Formula  System  Theory  Remark  Result
O3 adsorbed on fluorinated α-Al2O3(1-102) with 8.2 terminal F and 8.2 bridging F per nm²  non-dissociative adsorption, θ = 0.82 nm⁻²  ωB97M-V//r2SCAN+rVV10  not checked against measurements; the surface is metastable, as it has a lower form; a bond of the surface opens  adsorption energy (negative if bound) -0.93 eV
surface reaction CH3C(CH)CH3* → CH3CCH3* + CH* on tetragonal MoSi2(110) (Mo/Si termination)  -  harmonic transition-state theory on r2SCAN+rVV10//rev-vdW-DF2  the same calculation in rev-vdW-DF2 missed its lab check on barriers; the barrier may be too low, as DFT didn't follow the whole path  log10 k_fwd (s⁻¹) at 200 °C 7.2; log10 k_fwd (s⁻¹) at 300 °C 8.4; log10 k_fwd (s⁻¹) at 400 °C 9.2; log10 kb (s⁻¹ per site, unit coverages) at 300 °C 1.1
surface-fluorinated (-111)-oriented monoclinic HfO2 (fluorine areal density 18.3 nm⁻²)  C atom (bonded to H, 2 C and Hf; one of 5 alike) of intact adsorbed HfCp(NMe2)3, surface coverage 0.76 nm⁻²  r2SCAN on r2SCAN+rVV10 geometries  the surface is metastable, as it has a lower form; a bond of the surface opens  Bader atomic charge q(C) in the electronic ground state -0.20 e; C Bader charge (core-hole state, incl. hole charge) -1.27 e; Bader electrons gained by the adsorbate upon core-hole creation (overestimates the charge transfer) 0.07; max–min spread in initial-state C 1s chemical shifts among like atoms 0.22 eV
CH2NH* → CH2N* + H* on the Al-terminated Ni2Al3(10-11) surface  -  rev-vdW-DF2  not checked against measurements  energy of reaction with all species adsorbed separately -0.05 eV